According to r²SCAN+rVV10, Ba2P2Se6 (space group P21/c) (at 600 K) has a wavenumber below which vibrational modes carry 50% of the heat current of 23 cm^-1 and a wavenumber below which vibrational modes carry 90% of the heat current of 66 cm^-1.

At the DFT (r2SCAN) level, BaSe2O5 (space group P21/c) shows a wavenumber ν̃ of the most intense IR line of 780 cm^-1, an integrated intensity of the strongest infrared absorption band of 688 km/mol, an IR intensity summed over all modes of 3779 km/mol and a maximum polar-mode LO frequency ω_LO of 875 cm^-1.

According to DFT (r2SCAN), NbS (space group P-6m2, hexagonal) has a Δa/a (%) per 1% ΔV/V of 0.38 and a percent change in lattice parameter c per 1% change in volume of 0.23.

At the DFT (r2SCAN) level, Zr5AlSn3 (space group P63/mcm, hexagonal) shows a bulk resistivity at room temperature of 69 μΩ·cm.

According to r²SCAN with spin–orbit coupling, BaBiAlS4 (space group P21/m, monoclinic) has an intrinsic conductivity per unit relaxation time (σ/τ) at T = 900 K of 0.00011 ×10¹⁸ per Ω m s.

According to HSE06 with spin–orbit coupling, holes in LiClO4 (space group Pnma, orthorhombic) has a Seebeck coefficient at 900 K and a carrier concentration of 1e+18 cm⁻³ of 832 μV/K, a Seebeck coefficient at 900 K and a carrier concentration of 1e+19 cm⁻³ of 633 μV/K, a Seebeck coefficient at 900 K and a carrier concentration of 1e+20 cm⁻³ of 435 μV/K and a Seebeck coefficient at 900 K and a carrier concentration of 1e+21 cm⁻³ of 238 μV/K.

According to DFT (r2SCAN), CdGaPS (space group R3m) has a √⟨u²⟩ per Cartesian component for Cd at 0 K of 0.045 Å, a √⟨u²⟩ per Cartesian component for Ga at 0 K of 0.043 Å, a √⟨u²⟩ per Cartesian component for P at 0 K of 0.048 Å and a √⟨u²⟩ per Cartesian component for S at 0 K of 0.051 Å.

According to DFT (r2SCAN), spinel CuZr2S4 has a pressure coefficient dω/dp of the highest optical phonon of 6.8 cm-1/GPa, a Grüneisen constant of the highest-frequency vibration of 1.72, a lowest mode Grüneisen parameter γ_i, excluding modes below 50 cm-1 of -0.2 and a bulk modulus B of 95 GPa.

At the HSE06 with spin–orbit coupling level, negative charge carriers (e⁻) in La2Ti2SiO9 (space group C2/m, monoclinic) shows a Seebeck coefficient at 600 K and a carrier concentration of 1e+18 cm⁻³ of -714 μV/K, a Seebeck coefficient at 600 K and a carrier concentration of 1e+19 cm⁻³ of -515 μV/K, a Seebeck coefficient at 600 K and a carrier concentration of 1e+20 cm⁻³ of -315 μV/K and a Seebeck coefficient at 600 K and a carrier concentration of 1e+21 cm⁻³ of -104 μV/K.

At the HSE06 with spin–orbit coupling level, electrons in BaNb2O6 (space group Pbam) shows a (PF/τ)_max (300 K, abs(S) ≥ 100 μV/K) of 8.3 ×10¹⁰ W/(m K² s).

At the DFT (r2SCAN) level, Na3La2(BO3)3 (space group Amm2, orthorhombic) (remark: signs depend on the cell's orientation) shows a 33 component of the linear electro-optic tensor r of -2.53 pm/V, a 51 component of the linear electro-optic tensor r of 1.94 pm/V, a 13 component of the linear electro-optic tensor r of 1.62 pm/V, a 23 component of the linear electro-optic tensor r of 1.19 pm/V and a 42 component of the linear electro-optic tensor r of 0.32 pm/V.

At the r²SCAN+rVV10 level, Ag3TaSe3S (space group R3m) shows an average on-site harmonic force constant for silver of 70 N/m, an average on-site harmonic force constant for tantalum of 333 N/m, an average on-site harmonic force constant for selenium of 139 N/m and an average on-site harmonic force constant for sulfur of 157 N/m.

At the DFT (r2SCAN) level, Fe6Ge5 (space group C2/m, monoclinic) (at 300 K) (remark: metallic, and in good metals electrons carry most of the heat; the lattice part leaves out scattering by electrons, so may be too high) shows a phonon thermal conductivity along the a axis of 3.0 W m⁻¹ K⁻¹, a lattice thermal conductivity along the b axis of 2.8 W m⁻¹ K⁻¹ and a lattice thermal conductivity κ_l in the c direction of 2.3 W m⁻¹ K⁻¹.

At the DFT (r2SCAN) level, Ba3Y(BO3)3 (space group R-3, rhombohedral) shows a shortest B–O bond length of 1.37 Å, a shortest Y–O bond length of 2.24 Å and a shortest Ba–O bond length of 2.67 Å.

At the DFT (r2SCAN) level, perovskite CaTiO3 (space group Pnma, orthorhombic) shows a valence band edge slope dE_v/dT at 300 K with fixed lattice parameters of 0.21 meV/K, a VBM ZPR (fixed lattice) of 243 meV and a VB edge energy shift ΔE_v at 300 K excluding lattice expansion of 264 meV.

According to DFT (r2SCAN), KCd(CO3)F (space group P-6c2, hexagonal) has an ordinary refractive index of 1.629 and a refractive index n_c (E ∥ c) of 1.500.

At the DFT (r2SCAN) level, YAgTe2 (space group P-421m, tetragonal) shows an ordinary refractive index of 3.167 and a refractive index n_c (E ∥ c) of 3.025.

At the DFT (r2SCAN) level, BaS3O9 (space group P21, monoclinic) (remark: signs depend on the cell's orientation) shows a 22 component of the linear electro-optic tensor r of 2.72 pm/V, a 32 component of the linear electro-optic tensor r of -2.67 pm/V, a 43 component of the linear electro-optic tensor r of -1.80 pm/V, a 61 component of the linear electro-optic tensor r of 1.67 pm/V, a 12 component of the linear electro-optic tensor r of 0.94 pm/V and a 41 component of the linear electro-optic tensor r of -0.79 pm/V.

At the r²SCAN+rVV10 and r²SCAN level, In2Se3 (space group Imm2, orthorhombic) shows a piezoelectric stress coefficient e_33 maximized over crystal orientation of 0.32 C/m2, a piezoelectric coefficient d_33 maximized over crystal orientation of 7.3 pC/N, a maximum shear piezoelectric coefficient d of 15.2 pC/N, a magnitude of d_h of 1.9 pC/N, an effective g_33 along the optimum direction of 83.1 mV m/N and a max. coupling kt² of 2.1 %.

According to hybrid DFT (HSE06), Li2TiGeO5 (space group P4/nmm, tetragonal) has a high-frequency dielectric constant ε_∞ of 3.31, a refractive index n of 1.82, a birefringence Δn of 0.056, a sub-gap reflectivity R of 0.085 and a high-frequency polarizability α_∞ of 10.0 Å³ per formula unit.

According to r²SCAN with spin–orbit coupling, holes in Tl2O (space group R-3m) (remark: The undoped crystal's own electrons and holes change the coefficient by 10 μV/K or more up to 10¹⁸ per cm³ at 600 K and up to 10¹⁹ at 900 K, and the second set's often at heavier doping and lower temperature too. Those values, of which some even have their sign reversed, hang on the gap, and on giving electrons and holes the same relaxation time. r2SCAN usually makes a gap too narrow. HSE06 gives these bands a gap of 0.89 eV) has a Seebeck coefficient at 900 K and a carrier concentration of 1e+18 cm⁻³ of -99 μV/K, a Seebeck coefficient at 900 K and a carrier concentration of 1e+19 cm⁻³ of 368 μV/K, a Seebeck coefficient at 900 K and a carrier concentration of 1e+20 cm⁻³ of 375 μV/K and a Seebeck coefficient at 900 K and a carrier concentration of 1e+21 cm⁻³ of 186 μV/K.

At the r²SCAN with spin–orbit coupling level, TaNiB2 (space group Pnma) (remark: The undoped crystal's own electrons and holes change the coefficient by 10 μV/K or more up to 10²¹ per cm³ at 300 K, up to 10²¹ at 600 K and up to 10²¹ at 900 K, and the second set's often at heavier doping and lower temperature too. Those values hang on the overlap, and on giving electrons and holes the same relaxation time. r2SCAN can close a real gap. HSE06 gives these bands no gap) shows an intrinsic σ/τ along c at 300 K of 73 ×10¹⁸ per Ω m s, an intrinsic σ/τ along c at 600 K of 79 ×10¹⁸ per Ω m s and an intrinsic σ/τ along c at 900 K of 86 ×10¹⁸ per Ω m s.

At the r²SCAN+rVV10 level, SnGeTe3 (space group P-31m, trigonal) (at 600 K) (remark: metallic, and in good metals electrons carry most of the heat; the lattice part leaves out scattering by electrons, so may be too high) shows a phonon thermal conductivity along the a axis of 1.1 W m⁻¹ K⁻¹, a lattice thermal conductivity along the b axis of 1.1 W m⁻¹ K⁻¹ and a lattice thermal conductivity κ_l in the c direction of 0.49 W m⁻¹ K⁻¹.

At the HSE06 with spin–orbit coupling level, electrons in Ti3O5(OH)2 (space group C2/m) shows a Seebeck coefficient at 300 K and a carrier concentration of 1e+18 cm⁻³ of -684 μV/K, a Seebeck coefficient at 300 K and a carrier concentration of 1e+19 cm⁻³ of -485 μV/K, a Seebeck coefficient at 300 K and a carrier concentration of 1e+20 cm⁻³ of -285 μV/K and a Seebeck coefficient at 300 K and a carrier concentration of 1e+21 cm⁻³ of -80 μV/K.

According to DFT (r2SCAN), Bi2MgHfO6 (space group P21/c) has a √⟨u²⟩ per Cartesian component for Bi at 0 K of 0.033 Å, a √⟨u²⟩ per Cartesian component for Mg at 0 K of 0.051 Å, a √⟨u²⟩ per Cartesian component for Hf at 0 K of 0.029 Å and a √⟨u²⟩ per Cartesian component for O at 0 K of 0.060 Å.

According to hybrid DFT (HSE06), AgAl5S8 (space group F-43m, cubic) has a high-frequency dielectric constant ε_∞ of 5.80, a refractive index n of 2.41, a birefringence Δn of 0.000, a sub-gap reflectivity R of 0.171 and a high-frequency polarizability α_∞ of 38.1 Å³ per formula unit.

At the DFT (r2SCAN) level, LaGeBO5 stillwellite (space group P31, trigonal) (at 600 K) shows a phonon thermal conductivity along the a axis of 1.6 W m⁻¹ K⁻¹, a lattice thermal conductivity along the b axis of 1.6 W m⁻¹ K⁻¹ and a lattice thermal conductivity κ_l in the c direction of 3.1 W m⁻¹ K⁻¹.

According to DFT (r2SCAN), Rb2Zn3S4 (space group Ibam, orthorhombic) has a root-mean-square displacement of sulfur atoms along a at 298 K of 0.111 Å, a root mean square displacement (RMSD) of S along the crystallographic b axis at 298 K of 0.111 Å and a u_rms of S along c at 298 K of 0.114 Å.

At the r²SCAN+rVV10 level, AlSiSe (space group R-3m, rhombohedral) shows a u_rms of Al along c at 298 K of 0.107 Å, a u_rms,⊥c(Al, 298 K) of 0.098 Å, a u_rms of Si along c at 298 K of 0.103 Å, a u_rms,⊥c(Si, 298 K) of 0.088 Å, a u_rms of Se along c at 298 K of 0.111 Å and a u_rms,⊥c(Se, 298 K) of 0.092 Å.

According to r²SCAN+rVV10, AgCuIn2Te4 (space group I-4, tetragonal) has a √⟨u²⟩ per Cartesian component for Ag at 0 K of 0.052 Å, a √⟨u²⟩ per Cartesian component for Cu at 0 K of 0.054 Å, a √⟨u²⟩ per Cartesian component for In at 0 K of 0.044 Å and a √⟨u²⟩ per Cartesian component for Te at 0 K of 0.041 Å.

At the HSE06 with spin–orbit coupling level, holes in CaAl4Si2O10(OH)2 (space group Cc) (remark: The holes are so heavy that they may hop rather than move in bands, which the calculation assumes) shows a Seebeck coefficient at 300 K and a carrier concentration of 1e+18 cm⁻³ of 780 μV/K, a Seebeck coefficient at 300 K and a carrier concentration of 1e+19 cm⁻³ of 582 μV/K, a Seebeck coefficient at 300 K and a carrier concentration of 1e+20 cm⁻³ of 383 μV/K and a Seebeck coefficient at 300 K and a carrier concentration of 1e+21 cm⁻³ of 182 μV/K.

At the r²SCAN+U level, Fe3(PO4)2(OH)2 (space group P21/c) (at 600 K) shows an a-axis κ_ph within one 100 nm crystallite of 2.1 W m⁻¹ K⁻¹, a lattice thermal conductivity along the b axis within a single 100 nm grain of 2.0 W m⁻¹ K⁻¹ and a c-axis lattice thermal conductivity of a single 100 nm grain of 1.5 W m⁻¹ K⁻¹.